{"formula": "baddeleyite (zirconium dioxide)", "case": "molybdenum substitutional on zirconium, charge -1, spin 3/2, about C1 symmetry, nucleus: O with 3 Zr at 2.13 to 2.26 Å and 1 Mo at 2.22 Å, 2.22 Å from the atom with the most spin", "xc": "r2SCAN on HSE06 geometries", "quadrupole coupling eQVzz/h of ¹⁷O [MHz]": -0.93, "net spin on the atom (in its Voronoi cell) [electrons]": 0.064}
{"formula": "monoclinic hafnia", "case": "calcium substitutional on hafnium paired with a tantalum substitutional on hafnium, charge -2, spin 1/2, about C1 symmetry, nucleus: O with 1 Hf at 1.98 Å, 1 Ta at 1.99 Å and 1 Ca at 2.33 Å, 1.99 Å from the atom with the most spin", "xc": "r2SCAN on HSE06 geometries", "remark": "the sign means little, as η is near 1", "quadrupole coupling eQVzz/h of ¹⁷O [MHz]": -1.75}
{"formula": "α-aluminum oxide", "sg": "R3̄c, #167", "case": "hafnium substitutional on aluminum paired with a nitrogen substitutional on oxygen, charge -1, spin 1/2, about C1 symmetry, nucleus: O with 3 Al at 1.79 to 1.99 Å and 1 Hf at 2.08 Å, 2.08 Å from the atom with the most spin", "xc": "PBEsol on HSE06 geometries", "remark": "the sign means little, as η is near 1", "quadrupole coupling eQVzz/h of ¹⁷O [MHz]": -2.21}
{"formula": "hafnon (hafnium orthosilicate)", "case": "scandium substitutional on hafnium, charge +1, spin 1, about C1 symmetry, nucleus: O with 1 Si at 1.60 Å, 1 Hf at 2.19 Å and 1 Sc at 2.29 Å, 2.73 Å from the atom with the most spin", "xc": "HSE06", "remark": "a lower, rearranged state exists; the sign means little, as η is near 1", "quadrupole coupling eQVzz/h of ¹⁷O [MHz]": 3.04, "field-gradient asymmetry η": 0.93}